Simulation summary

formula  symmetry  system  method  remark  result
rutile titanium(IV) oxide  No. 136  Fe on the Ti site (Fe_Ti), charge +2, spin 2, about Cs symmetry, nucleus: O with 3 Ti at 1.94 to 1.98 Å, 4.14 Å from the atom with the most spin, mean of 2 alike  DD-PBE0 on HSE06 geometries  -  Fermi contact hyperfine coupling a_iso of ¹⁷O -0.83 MHz; ¹⁷O anisotropic hfi parameter (A∥ − a)/2 -1.05 MHz; ¹⁷O quadrupolar coupling constant CQ 1.41 MHz; integrated spin magnetization in the atom's Voronoi volume 0.021 electrons
In-Ga-Zn oxide (amorphous, 1:1:2 metal atomic ratio)  -  O atom (bonded to 2 Ga and 1 Zn; 3.65 Å from the defect) at interstitial H (charge -1; as a hydroxyl; nearest metals Zn at 2.3 Å, Zn at 2.3 Å, Ga at 2.5 Å, Ga at 2.8 Å and In at 3.0 Å)  r2SCAN meta-GGA  such values missed their lab check; a learned potential made the glass; metals trap two of the electrons, and in HSE06 such forms are almost never as stable as charge +1; the sign means little, as η is near 1  C_Q (e²qQ/h) of ¹⁷O 5.28 MHz; asymmetry parameter η of the electric field gradient tensor 0.90
intermediate in the gas-phase exchange of ligands between ZrCl₄ and AlH(CH₃)₂ to give ZrHCl₃ and Al(CH₃)₂Cl  -  spin multiplicity 1, containing both the breaking and the forming bonds  r2SCAN-D4//ωB97X-D3(BJ)  not checked against measurements  ΔH_298 with respect to the isolated reactants -94.1 kJ/mol
Cl solute at the Σ13(431)[1̄11] symmetric tilt grain boundary of fcc Cu  -  taking the place of copper atoms, 3.07 solute atoms per square nanometre  PBEsol + Landauer transport  the same calculation in r2SCAN missed its lab check on pure metals' clean boundaries; may not be converged  ΔRA relative to the clean boundary 0.48 fΩ m²; RA 0.621 fΩ m²; electron reflection coefficient R (mean) 41.8 %; Landauer conductance per unit area 0.6733 ×10¹⁵ S/m²
bare Co(0001)  -  O atom (in CO; bonded to C) of reacted Mo(CO)6 (split into C5MoO5 (on Co) and CO (on Co)), coverage 1.19 per nm²  r2SCAN ΔSCF on r2SCAN+rVV10 geometries  not checked against measurements; other products may be lower  O 1s binding energy plus the adsorbate-free surface's work function, minus the 1s binding energy of O bonded to C in gaseous hexacarbonylmolybdenum -4.01 eV; initial-state part of the O 1s shift (relative to O bonded to C in gaseous hexacarbonylmolybdenum, after adding the adsorbate-free surface's work function) -0.93 eV; final-state (screening) part of the O 1s shift (relative to O bonded to C in gaseous hexacarbonylmolybdenum, after adding the adsorbate-free surface's work function) -3.08 eV
low-density a-InGaZnO₄ (ρ = 5.24 g/cm³)  -  O atom (bonded to 2 In and 1 Ga; 2.99 Å from the defect) at an O vacancy (charge 0; the missing O was bonded to 2 In and 2 Zn; nearest metals In at 1.5 Å, Zn at 2.3 Å, In at 2.3 Å, Zn at 3.3 Å and Ga at 3.4 Å)  r2SCAN meta-GGA  such values missed their lab check; a learned potential made the glass  C_Q (e²qQ/h) of ¹⁷O 5.34 MHz; asymmetry parameter η of the electric field gradient tensor 0.57
α-cristobalite SiO2(101) with 4.9 single silanols per nm²  -  band of the bend of OH bonded to Si (mixed with the motion of the slab's own bonds; the higher in wavenumber of 2 such; one mode per cell) at the reacting site before the step O-H* + Si(nPr)Cl3 → O-SiCl3* + C3H8, 1.6 nm² cell  r2SCAN+rVV10  -  contribution of the assigned motion to the band 71 %
aqueous cleavage of the Si-O bond of SiF3-OB(OH)3⁻ (a cluster model of borosilicate glass) by water  -  extra explicit H2O: 3, medium: pure water, mechanism: associative  ωB97M-V/SMD//B3LYP-D4  this method missed its lab check  ΔG(separated reactants → reactant complex) at 25 °C 10.7 kJ/mol; activation free energy from the separated reactants to the first transition state (Si–O bond formation) at 25 °C 26.4 kJ/mol; relative free energy ΔG of the adduct IM1 at 25 °C (separated reactants taken as zero) 20.7 kJ/mol; ΔG(IM2) relative to isolated reactants (adduct, T = 25 °C) -3.0 kJ/mol; Gibbs free energy of TS3 (H transfer) relative to the separated reactants at 25 °C 20.4 kJ/mol; Int3 adduct free energy vs. free reactants (25 °C) 6.5 kJ/mol
reaction Ti(GeH₃)Cl₃(g) → Ti(GeH₃)Cl₂(g) + Cl(g)  -  -  PBE0-D3(BJ)//ωB97X-D3(BJ)  not checked against measurements  bond dissociation energy at 0 K 4.18 eV
acetylacetone (enol) adsorbed on TiN(111), with a full layer of O in the places of the next N  -  undissociated, 1.08 molecules/nm²  rev-vdW-DF2  an idealized termination; at best metastable, as a reacted form is lower in r2SCAN+rVV10; a bond of the surface opens  closest bonding distance of adsorbate O to surface Ti 1.92 Å
an extra Pb atom in amorphous Al2O3  -  charge +2, mean over cells  r2SCAN meta-GGA  not checked against measurements; a learned potential made the glass; a lower path may be missing  overall barrier to travel 10 Å from the most stable position 4.58 eV
non-crystalline Ga-Zn oxide of metal composition Ga:Zn = 1:1  -  O atom (neighbours Ga at 1.82 Å (which has 4 O), Zn at 1.97 Å (3 O), Zn at 1.98 Å (4 O); 2.76 Å from the defect) at interstitial H (charge -1; as H on metal; nearest metals Zn at 1.7 Å, Zn at 1.9 Å, Ga at 2.4 Å, Ga at 3.2 Å and Zn at 3.3 Å)  HSE06 ΔSCF on r2SCAN geometries  not checked against measurements; a learned potential made the glass; usually not the lowest form at this charge; without the cell's charged background, about 0.2 eV higher per unit of positive charge  ΔBE(O 1s) relative to the O mean in the defect-free film -0.60 eV
gaseous Mo(NtBu)2(OH)⁻  -  singlet, anion of: bis(tert-butylimido)(hydroxo)molybdenum  ωB97X-D3(BJ)  -  zero-point energy correction 7.219 eV
gaseous CoClBr2  -  name: dibromochlorocobalt  ωB97X-D3(BJ)  -  harm. freq. (mode 1/6, ascending) 74 cm^-1; harm. freq. (mode 2/6, ascending) 91 cm^-1; harm. freq. (mode 3/6, ascending) 94 cm^-1; harm. freq. (mode 4/6, ascending) 264 cm^-1; harm. freq. (mode 5/6, ascending) 367 cm^-1; harm. freq. (mode 6/6, ascending) 458 cm^-1
amorphous Al₂O₃ with a surface fluorine density of 7.2 nm⁻²  -  surface Al atom (bonded to F and 3 O; 1.6 Å below the adsorbate-free surface's top heavy atom) beside intact adsorbed ClF3, adsorbed at an areal density of 0.90/nm²  r2SCAN ΔSCF on r2SCAN+rVV10 geometries  its lab check passed, but had no case like this; one small patch, and a learned potential made the glass; the surface is metastable, as it has a lower form; partly dissociated, with a bond stretched by over 18%; its calibration, in a metal, may not carry over; a bond of the surface opens  Al 2p3/2 core-level binding energy (CLBE, from the surface's pre-adsorption vacuum level, aligned to one measured peak) 81.07 eV
BH₃* → BH₂* + H* on Mo(110) precovered with 10.7 F/nm²  -  lateral cell area: 1.12 nm²  rev-vdW-DF2  this method missed its lab check on clean surfaces' barriers; the layer rearranges into a higher form than its reference, and a lower one may exist; the layer has a lower arrangement that the search missed  activation energy from the adsorbed reactant 0.15 eV; Ea,rev (from separately adsorbed products) 0.46 eV
Ru(Me-amd)2(CO) adsorbed on Ru(10-11)  -  Me-amd: N,N'-dimethylacetamidinate  RPBE//rev-vdW-DF2  the same calculation in rev-vdW-DF2 missed its lab check  formation energy (reference states: Ru(s), CH₄(g), NH₃(g), H₂O(g), H₂(g)) 11.80 eV
substitutional defect Sb_Sn in an unsupported 1T-SnSe₂ sheet one monolayer thick  -  -  HSE06 hybrid DFT  such sites, shapes and spins missed their lab check  μ_spin, net, at charge -1 0.0 μ_B; nearest-neighbour Sb–Se distance in charge state -1 2.84 Å; net Bader charge of Sb in the -1 charge state 1.12 e
nonpolar orthorhombic Pbcn polymorph of HfO₂  -  -1% biaxial strain relative to the polar phase's (001) plane, lowest-energy orientation for this phase  HSE06 on r2SCAN+rVV10 geometries  not checked against measurements  calculated bandgap energy 6.6 eV
gas-phase protolysis Ir(EtCp)(cod) + CH3OH → Ir(CH3O)(cod) + EtCpH  -  EtCpH: 1-ethylcyclopentadiene, cod: 1,5-cyclooctadiene  transition-state theory with Eckart tunneling on r2SCAN-D4//ωB97X-D3(BJ)  the same calculation in ωB97M-V missed its lab check on rates; in ωB97M-V at 300 °C it's limited by the products' separation, so only an upper bound; part of the path wasn't followed, so the barrier may be higher  log10(k∞/cm³ molecule⁻¹ s⁻¹) at 100 °C -31.3; log10(k∞/cm³ molecule⁻¹ s⁻¹) at 200 °C -26.2; log10(k∞/cm³ molecule⁻¹ s⁻¹) at 300 °C -22.9; log10(k∞/cm³ molecule⁻¹ s⁻¹) at 400 °C -21.0
In-Ga-Zn oxide (amorphous, 1:4:1 metal atomic ratio)  -  Ga atom (neighbours O at 1.82, 1.84 and 1.86 Å; nearest metal Ga at 2.94 Å; 1.88 Å from the defect) with the most spin in its sphere at an O vacancy (charge +1; the missing O was bonded to 1 In and 1 Ga; nearest metals Ga at 1.9 Å, In at 1.9 Å, Ga at 2.7 Å, Zn at 3.0 Å and Ga at 3.6 Å)  r2SCAN meta-GGA  not checked against measurements; a learned potential made the glass; this method's Ga and In couplings were 30 to 70% too small in two measured radicals; the isotropic part lacks core polarization; this form is never the stable one in HSE06  ⁶⁹Ga isotropic hyperfine coupling constant 1297 MHz; principal value of A(⁶⁹Ga) with the smallest magnitude 1234 MHz; ⁶⁹Ga hyperfine principal value (intermediate in magnitude) 1236 MHz; largest-magnitude principal component of the gallium-69 hyperfine interaction 1419 MHz
reaction Rh(acac)(CO)2* + O* → Rh(CO)2* + CH3C(O)2CHC(CH3)O* on Rh(111) precovered with 7.6 O per nm²  -  1.57 nm² cell, acac: acetylacetonate  harmonic transition-state theory on RPBE//rev-vdW-DF2  the layer rearranges into a higher form than its reference, and a lower one may exist; the search may have missed a lower arrangement of the layer; the barrier may be too low, as DFT didn't follow the whole path; DFT didn't follow the whole path; may be too fast, as any rise to the separated fragments isn't counted  200 °C forward rate constant per site at unit coverages, log10(k/s⁻¹) -7.7; 300 °C forward rate constant per site at unit coverages, log10(k/s⁻¹) -4.0; 400 °C forward rate constant per site at unit coverages, log10(k/s⁻¹) -1.4
Si (Fd-3m) doped with 1.85 at.% substitutional As (9.2×10²⁰ cm⁻³)  -  neutral dopants in a periodic supercell, undoped r2SCAN lattice parameters, without SOC  LAK on r2SCAN geometries  not checked against measurements  EF − EC (rigid-band approximation, undoped host at the same electron concentration) 0.255 eV; Fermi-level density of states N(EF) for the same number of electrons in rigid host bands 6.6e+21 per eV per cm³
cubic MgO (magnesium monoxide)  No. 225  Be on the Mg site (Be_Mg), neutral, Be relaxed off-center, defect concentration 1 × 10²⁰ cm⁻³  PBEsol (partly with r2SCAN force constants) + T-matrix and Boltzmann transport  the same calculation in r2SCAN missed its lab check  average mass-only phonon-defect scattering rate at 2 THz 0.037 ns⁻¹; average mass-only phonon-defect scattering rate at 3 THz 0.19 ns⁻¹; average mass-only phonon-defect scattering rate at 4 THz 0.58 ns⁻¹; average mass-only phonon-defect scattering rate at 6 THz 2.9 ns⁻¹; average mass-only phonon-defect scattering rate at 8 THz 11 ns⁻¹; average mass-only phonon-defect scattering rate at 12 THz 15 ns⁻¹
CH₃CH(CH₃)NCH₂ on the (111) surface of nickel  -  -  rev-vdW-DF2  this method missed its lab check  E_ads (negative if bound) -1.48 eV; formation energy w.r.t. CH₄(g) + NH₃(g) + H₂(g) 2.69 eV
elemental silicon-I  -  complex formed by substitutional Al and substitutional B (Al_Si–B_Si), lowest-energy structure taken separately for each charge  HSE06 hybrid DFT  -  formation enthalpy change ΔHf of the defect (q = -1, EF = E_VBM) at -1.5% hydrostatic volumetric strain -113 meV; formation enthalpy change ΔHf of the defect (q = -1, EF = E_VBM) at +1.5% hydrostatic volumetric strain 104 meV; strain-induced change in formation energy of the defect in charge state -1 with the Fermi level at the valence band maximum, most favourable orientation, (001) biaxial strain of -2% -327 meV; strain-induced change in formation energy of the defect in charge state -1 with the Fermi level at the valence band maximum, most favourable orientation, (001) biaxial strain of +2% -26 meV; formation enthalpy change of the defect in charge state -1 with uniaxial loading along [110] to -1% strain, preferred orientation, Fermi energy at the valence-band edge -144 meV; formation enthalpy change of the defect in charge state -1 with uniaxial loading along [110] to +1% strain, preferred orientation, Fermi energy at the valence-band edge -16 meV
defect-pyrochlore SrTiO3  -  stress-free  HSE06 on r2SCAN+rVV10 geometries  not checked against measurements; the defect-pyrochlore cell's phonons weren't tested  excess energy over the perovskite form 1896.7 meV per formula unit
clean Pt(111)  -  MoO2Cl2 adsorbed on a full inhibitor layer of ethanol (bound by EtOH → C2H5O* + ½ H2; 4.2 per nm²), less one molecule per cell,, slab cell with a surface area of 1.67 nm²  transition-state theory on r2SCAN+rVV10  not checked against measurements; with estimated vibrations  Arrhenius activation energy of molecular desorption at 400 °C 0.98 eV; log10(A_des / s⁻¹) for molecular desorption at 400 °C 16.9; common logarithm of k_des in s⁻¹ for the molecularly adsorbed species leaving intact at 250 °C 7.4; common logarithm of k_des in s⁻¹ for the molecularly adsorbed species leaving intact at 400 °C 9.5; common logarithm of k_des in s⁻¹ for the molecularly adsorbed species leaving intact at 550 °C 10.9
reaction Ru(acac)2(CO)2* + H* → Ru(acac)(CO)2* + Hacac* on Al-terminated RuAl(100)  -  Hacac: acetylacetone (enol), acac: acetylacetonate  rev-vdW-DF2  this method puts whole depositions too far uphill  reaction energy E_rxn, non-interacting separate adsorbates -2.00 eV
WO₂Br₂* dissociation to WOBr₂* + O* at the (110) surface of tungsten  -  -  harmonic transition-state theory on r2SCAN+rVV10//rev-vdW-DF2  the same calculation in rev-vdW-DF2 missed its lab check on barriers; a bond is so stretched that an adsorbate may be little more than its pieces; the barrier may be far too high, as the path may not begin at the reactant's lowest pose; no saddle, as the path falls straight to the products; further bonds break past the saddle  200 °C forward rate constant, log10(k/s⁻¹) 7.2; 300 °C forward rate constant, log10(k/s⁻¹) 8.2; 400 °C forward rate constant, log10(k/s⁻¹) 8.8
reaction NbCp(CO)4(g) + Si2Cl6(g) + 23/6 H2(g) → NbSi2(s) + 5/3 CH3CCH(g) + 4 CO(g) + 6 HCl(g)  -  -  optB88-vdW//rev-vdW-DF2  this method missed its lab check, putting depositions too far uphill  electronic energy change of the reaction, ΔE 9.31 eV; reaction Gibbs energy at 200 °C with all gaseous species at partial pressures of 1 bar 4.71 eV; reaction Gibbs energy at 300 °C with all gaseous species at partial pressures of 1 bar 3.80 eV; reaction Gibbs energy at 400 °C with all gaseous species at partial pressures of 1 bar 2.90 eV
Al3Ti  I4/mmm  jump of one host Al atom into a neighboring Al vacancy, 2.71 Å jump with fractional vector -0.5, -0.5, 0, from the 4d Al site to an equivalent one, D022 structure  DFT (PBEsol)  not checked against measurements  migration energy Em 0.51 eV